Computed values

Calculations on AsH3 adsorbed on the hydrogen-terminated Si0.5Ge0.5(100) surface with a (2×1) dimer reconstruction and a single H on each dimer atom (undissociated, 0.82 molecules/nm²) with rev-vdW-DF2//r2SCAN+rVV10 (remark: not checked against measurements; one random arrangement of the alloy) yield an adsorption energy (negative if bound) of -0.20 eV.
With transition-state theory on HSE06-D3(BJ)//r2SCAN+rVV10, we obtain for the reaction [C5H9O2]* + Mo(CO)6 → [C5H9O2]Mo(CO)5* + CO at a full inhibitor layer of pivalic acid (bound by tBuCOOH + OH* → C5H9O2* + H2O; 3.6 per nm²), less one molecule per cell, on amorphous Al2O3 surface bearing 7.2 OH groups per nm² (1.11 nm² supercell, gas pressure 10 Pa) (remark: not checked against measurements; one patch of a glass that a learned potential made; the slab has a lower form; with estimated vibrations) a log10 of the net rate per site in s⁻¹, ignoring competing reactions (150 °C) of -15.6, a log10 of the net rate per site in s⁻¹, ignoring competing reactions (250 °C) of -12.7 and a log10 of the net rate per site in s⁻¹, ignoring competing reactions (350 °C) of -10.7.
With HSE06, we obtain for an O atom (bonded to 4 Al at 1.92 to 1.98 Å; 3.5 Å into the amorphous Al2O3 from the interface) in a stack of non-crystalline Al2O3 on the (-201) plane of beta-phase Ga2O3 (remark: one small model of the interface; the glass has partly ordered) an intrinsic-atomic-orbital (IAO) charge of O (ground state) of -0.88 e.
Calculations on O on N's site next to interstitial N in wurtzite GaN (P63mc) (in its lowest form at each charge) with HSE06 (remark: not checked against measurements) yield a relaxation volume (charge 0) of 10.4 Å³, a slope of the formation energy with tensile biaxial strain in the (001) plane (charge 0) of -105 meV/%, a slope of the formation energy with tensile strain under uniaxial stress along [100] (charge 0, minimum over orientations) of -54 meV/% and a slope of the formation energy with tensile strain under uniaxial stress along [100] (charge 0, maximum over orientations) of 1 meV/%.
Calculations on a divacancy (V2) (V_Si–V_Si) in diamond cubic silicon (Fd-3m) (charge -1, spin 1/2, about Cs symmetry, nucleus: Si with 3 Si at 2.37 to 2.44 Å, 4.36 Å from the atom with the most spin, mean of 2 alike) with HSE06 (remark: the ground state is unsure; may not be the lowest state of this charge; may be spin-contaminated; not the lowest state that a search found; the isotropic part lacks core polarization) yield a principal ²⁹Si hyperfine value (smallest in size) of -91.5 MHz, a principal ²⁹Si hyperfine value (middle in size) of -95.3 MHz and a principal ²⁹Si hyperfine value (largest in size) of -106 MHz.
Calculations on the dissociation of HN3 into NNN and H in the gas phase (parent molecule: hydrazoic acid) with B2GP-PLYP-D3(BJ)//ωB97X-D3(BJ) (remark: not checked against measurements) yield a bond dissociation energy at 0 K of 3.83 eV.
With harmonic transition-state theory on r2SCAN+rVV10//rev-vdW-DF2, we obtain for the surface reaction CH3NC_ads → CH2NC_ads + H_ads on RhAl(110), Al/Rh termination (remark: the same calculation in rev-vdW-DF2 missed its lab check on barriers; the barrier may be too low, as DFT didn't follow the whole path) a log10 of the forward rate constant in s⁻¹ (200 °C) of -2.1, a log10 of the forward rate constant in s⁻¹ (300 °C) of 0.4, a log10 of the forward rate constant in s⁻¹ (400 °C) of 2.1 and a log10 of the backward rate constant in s⁻¹ (300 °C, per site at unit coverages) of 5.9.
With CCSD(T)//ωB97X-D3(BJ), we obtain for the gas-phase dissociation V(O)Me → VMe + O (remark: not checked against measurements; some of this molecule's thresholds have a large triples correction) a bond dissociation energy at 0 K of 6.73 eV.
Calculations on the reaction O-[C5H13O2Si]* + MoOCl4 → O-MoCl4(O[C5H13O2Si])* at a full inhibitor layer of trimethoxy(propyl)silane (bound by Si(nPr)(OMe)3 + H* → SiC5H13O2* + CH4O; 2.8 per nm²), less one molecule per cell, on amorphous SiO2 surface bearing 4.1 OH groups per nm² (slab cell with a surface area of 1.45 nm²) with r2SCAN+rVV10 (remark: not checked against measurements; one patch of a glass that a learned potential made; the slab has a lower form) yield a reaction energy (from the separated reactants to the adsorbed products) of 0.01 eV.
With scalar-relativistic r2SCAN, we obtain for an isolated K⁰–Hf⁰ atom pair (lowest electronic state identified) a highest occupied orbital energy (0.7 Å apart) of -4.44 eV, a highest occupied orbital energy (0.8 Å apart) of -4.13 eV, a highest occupied orbital energy (0.9 Å apart) of -3.85 eV, a highest occupied orbital energy (1 Å apart) of -4.00 eV, a highest occupied orbital energy (1.1 Å apart) of -3.47 eV and a highest occupied orbital energy (1.2 Å apart) of -3.41 eV.
With optB88-vdW//rev-vdW-DF2, we obtain for the (210) surface of HfSi (Pnma) (outer planes as cut: Si2/Hf2/Hf2/Si2 at depths of 0.0/0.2/0.7/0.8 Å, axes: 6.9 × 3.8 × 5.2 Å) (remark: not checked against measurements) a surface energy of 1.62 J/m2.
Calculations on the ligand transfer F* + Si(CH3)4 → CH3* + SiF(CH3)3, which hands CH3 to a top Al atom (originally bonded to 6 F) on 6-coordinate surface site on α-AlF3(01-12) (A = 1.92 nm² per surface cell) with r2SCAN+rVV10 (remark: this method missed its lab check on barriers; a lower path may exist) yield an activation barrier (from the adsorbed state) of 2.41 eV, a transition-state energy (relative to the separated reactants) of 1.47 eV and a reverse barrier (from the adsorbed products) of 1.31 eV.
With RPBE, we obtain for an As dangling bond (backed by two Ga) near the interface of Al2O3 on As-terminated GaAs(001) (0.7 Å into the GaAs from interface 1, the upper As-terminated (001) face of GaAs against Al2O3, total charge 0, reaction: among the atoms of As• + HF, a step that breaks As-As, O-Al and F-H and forms As-H, As-As and Al-F) (remark: one path at one site in one model; may include a change elsewhere in the stack; not checked against measurements) a reaction energy from separated reactants to separated products of 0.41 eV.
Calculations on the reaction BH2OC(CH3)(CHC(CH3)(O))* → acac* + BH2* on Ru(10-15) (acac: acetylacetonate) with optB88-vdW//rev-vdW-DF2 (remark: not checked against measurements) yield a reaction energy (each species adsorbed separately) of -0.23 eV.
With scalar-relativistic r2SCAN, we obtain for an isolated Ne⁰–Nb⁰ atom pair (lowest-lying state found, classical elastic scattering, repulsive part of the interaction, vs. relative kinetic energy) (remark: not checked against measurements) a momentum-transfer cross section (at 100 eV) of 3.11 Å², a momentum-transfer cross section (at 300 eV) of 1.77 Å², a momentum-transfer cross section (at 1000 eV) of 0.900 Å² and a momentum-transfer cross section (at 3000 eV) of 0.413 Å².
Calculations on the N-terminated rock-salt TaN(111) / CsCl-type RuAl(110) junction (listed from the bottom up, matched at 12:8 surface cells, strained by up to 2.2%, each crystal's close-packed rows turned from the last one's by 8°) with LAK + Landauer transport (remark: the same calculation in r2SCAN missed its lab check on sharp joins of pure metals; an idealized interface) yield a specific resistance of 4.26 fΩ m², a mean electron reflection probability (incident from the lower TaN) of 87.9 %, a mean electron reflection probability (incident from the upper RuAl) of 85.0 % and a Landauer conductance per area of 0.2028 ×10¹⁵ S/m².
Calculations on one Xe atom in phosphorus-doped oxide (PSG) with 1 P per 8 Si (Si32P4O74 cell) (in the ring of 9 Si, 1 P and 10 O forming one cell's limiting constriction, whose centre lies 2.21 Å from the nearest atom of the undistorted network, shortest contact 2.89 Å for Xe···O) with rev-vdW-DF2 on r2SCAN+rVV10 geometries (remark: not checked against measurements; the glass is a bond-switching model) yield a barrier to permeation (highest point of the easiest path through the glass, relative to the free gas) of 2.45 eV and a barrier to diffusion (highest point of the easiest path through the glass, relative to the lowest site) of 2.01 eV.
Calculations on the conversion of Br2 and InCl2(AsH2)(H2O) to AsH2Br and InBrCl2(H2O) in an aqueous medium (purely implicit solvation in pure water, undissociated molecules at 1 M) with DLPNO-CCSD(T)/CBS//B3LYP-D4 plus ωB97M-V/SMD solvation (remark: checked against only a few measurements) yield a Gibbs energy of reaction at 25 °C of -187.8 kJ/mol.
Calculations on the TaN(10-11) surface reaction HCN* → CN* + H* (ε phase, N-terminated slab) with rev-vdW-DF2 yield a C-H distance in the transition state (breaking bond) of 1.75 Å, a magnitude of the transition state's imaginary frequency (rigid slab) of 785 cm-1, a net Bader charge on the adsorbate in the transition state of -1.58 e and a zero-point correction to the forward barrier of -0.15 eV.
Calculations on V_O + F near the interface of a-HfO2 on a-SiO2 (0.3 Å from interface 1 on the amorphous HfO2 side) with HSE06 (remark: one site in one model; its depth differs with its charge) yield a net spin moment (charge state +1) of 0.00 μB, a length of the F atom's shortest bond, to Si (charge state +1) of 1.629 Å and an intrinsic atomic orbital (IAO) charge of the F atom (charge state +1) of -0.49 e.
With ωB97X-D3(BJ), we obtain for gaseous WCl4(NH2)⁺ (singlet, cation of: amidotetrachlorotungsten) a Hirshfeld charge on the W atom of 0.70 e, a least positive Hirshfeld charge on one Cl atom of 0.03 e, a most positive Hirshfeld charge on one Cl atom of 0.06 e and a Hirshfeld charge on the amido ligand of 0.10 e.
Calculations on p-toluidine adsorbed on W (110), bare (slab cell with a surface area of 1.13 nm²) with transition-state theory on r2SCAN+rVV10 yield a Arrhenius activation energy of molecular desorption (250 °C) of 3.81 eV, a log10 of the prefactor of molecular desorption in s⁻¹ (250 °C) of 20.4, a log10 of the rate constant of molecular desorption in s⁻¹ (150 °C) of -25.0, a log10 of the rate constant of molecular desorption in s⁻¹ (250 °C) of -16.3, a log10 of the rate constant of molecular desorption in s⁻¹ (350 °C) of -10.4 and a log10 of the rate constant of molecular desorption in s⁻¹ (450 °C) of -6.2.
With r2SCAN-D4//ωB97X-D3(BJ), we obtain for the gas-phase reaction e + BOBr → BBr + O⁺ + 2e (remark: not checked against measurements) a thermochemical threshold energy at 0 K of 22.15 eV.
Calculations on a palladium-on-silicon substitution in beta-silicon nitride with r2SCAN with HSE06 band edges (remark: less sure for a partly filled d or f shell; an unsure finite-size correction; the host's gap may be too narrow) yield a transition level above valence band (-2/-3) of 4.05 eV, a transition level below conduction band (-2/-3) of 1.72 eV, a transition level above valence band (-3/-4) of 4.57 eV and a transition level below conduction band (-3/-4) of 1.20 eV.
With CCSD(T)//PBE0-D3(BJ), we obtain for the gas-phase reaction Ti(NMe2)3(dmae) → Ti(NMe2)3 + dmae (dmae: 2-dimethylaminoethoxo) (remark: not checked against measurements) a bond dissociation enthalpy at 298 K of 474.5 kJ/mol.
With HISS, we obtain for one Si atom replacing C in the vicinity of the SiO2/4H-SiC(11-20) interface (in 4H-SiC, 3.7 Å from interface 2, site coordinated by 4 Si) (remark: one site in one model; shallow levels aren't counted; includes a wider rearrangement of the stack; its depth differs with its charge) a stable charge with the Fermi level at the VBM of 4H-SiC of 4 e and a stable charge with the Fermi level at the CBM of 4H-SiC of 0.00 e.
Calculations on Ga-substituted wurtzite Al0.75Sc0.25N (16.7% cation-site substitution) ((0001) film, +3% biaxial strain, one Al28Sc12Ga8N48 SQS, single-domain) with r2SCAN+rVV10 (remark: not checked against measurements) yield an elastic constant C11 of 291 GPa, an elastic constant C12 of 120 GPa, an elastic constant C13 of 119 GPa, an elastic constant C33 of 194 GPa and an elastic constant C44 of 116 GPa.
With HSE06, we obtain for the tetragonal P42/nmc phase of HfO2 with 50% Zr on cation sites, the dopants filling neighbouring cation planes one after another, planes normal to the polar phase's b axis (σ = 0, Hf16Zr16O64 supercell) (remark: the same calculation in r2SCAN+rVV10 missed its lab check; functionals disagree widely) a mean static permittivity (at fixed strain) of 63.2, a lowest principal static permittivity (at fixed strain) of 17.7, a middle principal static permittivity (at fixed strain) of 84.9 and a highest principal static permittivity (at fixed strain) of 86.9.
Calculations on a free-standing 2.96 nm thick (101) film of tetragonal molybdenum disilicide (I4/mmm) (30 atomic layers thick, Si surface and Mo subsurface layers on each side, 0.99 Å apart before relaxation) with r2SCAN (remark: this method missed its lab check on elements' work functions) yield a work function of 5.08 eV.
Calculations on the interface joining the (111) face of fcc copper to the (001) face of CrB-type ZrAl (lower crystal first, 20:6 ratio of surface cells, max. strain 1.1%, 2° between close-packed directions of adjacent crystals) with RPBE (remark: the same calculation in r2SCAN missed its lab check; an idealized interface) yield a work of adhesion (between the lower Cu and the upper ZrAl) of 2.25 J/m².
With B2GP-PLYP-D3(BJ)//ωB97X-D3(BJ), we obtain for the electron-attachment-induced fragmentation of vapor-phase TaCl3Br into TaCl2Br⁻ and neutral Cl (remark: not checked against measurements) a thermochemical threshold energy at 0 K of 3.09 eV.
Calculations on gaseous RuMe4 (name: tetramethylruthenium) with CCSD(T)//ωB97X-D3(BJ) (remark: not checked against measurements) yield a vertical ionization energy of 7.55 eV, an adiabatic ionization energy of 7.46 eV, an adiabatic electron affinity of 0.37 eV and an anion vertical detachment energy of 1.39 eV.